Task: estimate the PET-OMat-S (machine-learned potential) result for Au5Ag6Cu [Immm] (remark: without LO-TO splitting).
Answer: highest optical phonon frequency at Γ 151 cm^-1

Q: What does DFT-r2SCAN give for the (10-10) surface of Y3Ir2NiAl3 [P-62m] (17.9 Å film)?
A: The E_surf is 1.64 J m-2.

Q: What does DFT-r2SCAN give for a neutral Zn vacancy defect (v_Zn) in Mg4Zn3 [R-3, No. 148] (supercell size: 28 atoms)?
A: The DOS near EF (about ±0.4 eV) is 0.291 states/eV per atom.

Task: estimate the DFT-r2SCAN result for SrNbNO2 [I4cm, No. 108].
Answer: C44 92.72 GPa, Poisson's ratio (Voigt–Reuss–Hill average) 0.214, polycrystalline longitudinal elastic wave velocity vl 6.491 km/s, transverse sound velocity vt of the polycrystalline aggregate 3.913 km/s and elastic-constant Debye temperature TD 541.9 K

Q: What does DFT-PBEsol give for the (010) surface of Zr2CoSi2 [C2/m] (5.8 Å film)?
A: The DOS near EF (about ±0.2 eV) is 0.979 states/eV per atom.

Task: estimate the DFT-r2SCAN result for I substituting for Te (I_Te) in rock-salt InTe (substitution level 1/16) (remark: doubtful).
Answer: energy of substitution 0.13 eV

Task: estimate the DFT-HSE06 result for Fe4IrCoSi2 [P-4m2, No. 115].
Answer: DOS near EF (about ±0.4 eV) 0.226 states/eV per atom, spin polarization ratio near the Fermi energy 26.00 % and largest local magnetic moment (spin contribution) 3.172 Bohr magnetons

Task: estimate the PET-OMat-S (machine-learned potential) result for Se substituting for S (Se_S) (site 4 of 6) in TlSbP2S6 [P21, No. 4] (substitution level 1/24).
Answer: energy of substitution 0.25 eV

Q: What does DFT-r2SCAN give for the (110) surface of Pt3Cu2 [P4/m] (17.2 Å film)?
A: The DOS near EF (about ±0.2 eV) is 0.875 states/eV per atom.

Q: What does DFT-PBEsol give for the (110) face of MnFeAl2 [Cmcm, No. 63] (thickness t = 4.1 Å)?
A: The E_surf is 1.94 J m-2.

Q: What does r²SCAN+SOC give for the (11-20) face of InBiTe2 [R3m, No. 160] (thickness t = 13.1 Å)?
A: The ionization potential (IP) is 4.56 eV.

Q: What does PET-MAD-S 1.6 (machine-learned potential) give for HfZr2TiN4 [C2/m, No. 12]?
A: The E_form is -1.94 eV/atom.

Q: What does DFT-HSE06 give for Au substituting for Pd (Au_Pd) in C11b Ti2Pd (substitution level 1/9)?
A: The DOS near EF (about ±0.4 eV) is 0.512 states/eV per atom.

Q: What does TM give for AlB2-type BaGa2 [P6/mmm, No. 191] (remark: doubtful: it includes the strain energy of another functional's geometry)?
A: The E_form is -0.48 eV/atom.

Q: What does revTPSS give for a neutral Cd vacancy defect (v_Cd) in CdO [Pm-3n, No. 223] (24-atom simulation cell, Cd-rich chemical potentials)?
A: The E_form is 4.59 eV.

Q: What does CAM-B3LYP give for trirutile Ta2VO6 (remark: not the ground state)?
A: The theoretical width of the largest electronic gap close to EF is 4.307 eV, the theoretical energy separation between the highest filled and lowest empty states is 4.307 eV and the largest local magnetic moment (spin contribution) is 2.351 Bohr magnetons.

Task: estimate the DFT-r2SCAN result for the (100) face of LaRuNiGa2 [P4/nmm, No. 129] (thickness t = 8.7 Å).
Answer: theoretical band gap 0.00 eV

Q: What does vdW-DF2 give for a neutral La vacancy defect (v_La) in La2Cu3AuAs4 [P-4m2, No. 115] (supercell size: 40 atoms)?
A: The DOS near EF (about ±0.4 eV) is 0.270 states/eV per atom.

Task: estimate the DFT-r2SCAN result for Hg substituting for Ga (Hg_Ga) in LaRh3Ga2 [P6/mmm, No. 191] (x_Hg = 5.56%) (remark: doubtful).
Answer: DOS near EF (about ±0.4 eV) 0.463 states/eV per atom

Q: What does PET-OMAD-S (machine-learned potential) give for Sc substituting for Hf (Sc_Hf) (6-fold site) in Hf2Ir [Fd-3m, No. 227] (substitution level 1/16)?
A: The energy of substitution is -0.05 eV.

Q: What does vdW-DF-C09 give for the (100) face of Mg3ZnO4 [Imm2, No. 44] (thickness t = 7.0 Å) (remark: doubtful: it includes the strain energy of another functional's geometry)?
A: The E_surf is 1.48 J m-2.

Task: estimate the DFT-PBEsol result for K4Li2AsSb [Amm2].
Answer: calculated density 2.365 g/cm^3, mean nearest-neighbor separation 2.982 Å, unit-cell parameter a 6.071 Å, lattice parameter b 10.24 Å, cell length c 8.289 Å and average distance from Li to its 3 nearest neighbors 2.683 Å

Task: estimate the DFT-HSE06 result for a neutral Zr vacancy defect (v_Zr) (14-fold site) in Zr3Pd5 [P4/mmm, No. 123] (32-atom simulation cell, Zr-rich chemical potentials) (remark: doubtful: it includes the strain energy of another functional's geometry).
Answer: E_form 3.18 eV

Task: estimate the PBEsol+DMFT result for Cd substituting for Mg (next to 2 Bi and 10 Mg) in Mg14MnBi [P-6m2] (1 in 42).
Answer: maximum long-time d-shell magnetic moment in the paramagnetic phase 3.369 Bohr magnetons and maximum equal-time d-shell moment 3.484 Bohr magnetons

Q: What does PBEsol+D3 give for AgGe2AsP2 [Cc] (remark: doubtful: it includes the strain energy of another functional's geometry)?
A: The ΔE_mix vs. Cc AgGe2P3 and Cc AgGe2As3 is 13.73 meV/atom.

Q: What does DFT-r2SCAN give for a slab model of the (100) surface of BaMnCoP2 (thickness ≈ 8 Å, Cu substituted for the outermost Mn) (remark: doubtful)?
A: The magnetization M is 0.11 μB per atom.

Task: estimate the DFT-r2SCAN result for Fe4Pt3Ni [P4/mmm, No. 123].
Answer: unit-cell parameter a 2.703 Å and cell length c 14.56 Å

Q: What does r²SCAN+rVV10+SOC give for the (100) face of Hf2AlSi2 [Immm, No. 71] (thickness t = 7.7 Å)?
A: The DOS near EF (about ±0.2 eV) is 0.529 states/eV per atom.

Q: What does r²SCAN+SOC give for Nb substituting for Mo (next to 8 Mo and 4 Ni) in Mo9PtNiCu [P4mm] (1 in 36)?
A: The DOS near EF (about ±0.4 eV) is 0.756 states/eV per atom.

Task: estimate the DD-r²SCANH result for K3NaH4S4 [P1, No. 1].
Answer: theoretical band gap 6.11 eV

Q: What does DFT-r2SCAN give for Pb substituting for Mo (Pb_Mo) in TiMoC2 [R-3m, No. 166] (substitution level 1/7)?
A: The DOS near EF (about ±0.4 eV) is 0.320 states/eV per atom.

Task: estimate the DFT-r2SCAN result for Cd substituting for B (Cd_B) in Ba2MgB2O6 [R-3m, No. 166] (substitution level 1/8).
Answer: total spin magnetic moment of the cell 1 Bohr magnetons and largest local magnetic moment (spin contribution) 0.209 Bohr magnetons